First-principles data

* a single W adatom on one layer of pseudomorphic Mo on W(110): transition-state theory on r²SCAN+rVV10 (remark: not checked against measurements; the added element's arrangement is assumed) rate per path of hopping in the easiest direction (25 °C) 0.31 s⁻¹, rate per path of hopping in the easiest direction (100 °C) 110 s⁻¹, rate per path of hopping in the easiest direction (250 °C) 89000 s⁻¹, rate per path of hopping in the easiest direction (400 °C) 3.6e+06 s⁻¹